Simulation summary

With DFT-PBE, we obtain for BiIn3O6 (R3) (-1.2% biaxial strain in the (11-20) plane) a mean electron mass of 0.85 electron masses.